DFT results

PBEsol ΔSCF on r2SCAN+rVV10 geometries run on AlN(10-10) surface with every topmost Al capped by one NH2 and every topmost N by one H, Al atom (bonded to 3 C, and to N of the surface) of intact adsorbed AlMe3, areal coverage of 1.08 per square nanometer (remark: its lab check passed, but had no case like this; its calibration, in a metal, may not carry over) finished: binding energy Eb of the aluminum 2p3/2 level with respect to the vacuum level of the surface without adsorbates (calibrated to one measured line) = 76.15 eV